DFT results

- PdSeS [P2_12_12_1]: HSE06+D3 E_form -0.37 eV per atom
- ZrGeO3 [R-3]: HSE06+D3 E_form -2.42 eV per atom